Within DFT-r2SCAN, W4Cr3 (space group P6/mmm) is found to have an elastic tensor component C11 of 461 GPa, an elastic tensor component C12 of 272 GPa, an elastic tensor component C13 of 182 GPa, an elastic tensor component C33 of 547 GPa and an elastic tensor component C44 of 96.6 GPa.
IrPd2Sc4 (space group R-3m, #166) was studied in DFT-r2SCAN, where its reflectance at 450 nm equals 39 %, its reflectance at 550 nm equals 45 %, its reflectance at 633 nm equals 50 % and its reflectance at 650 nm equals 50 %.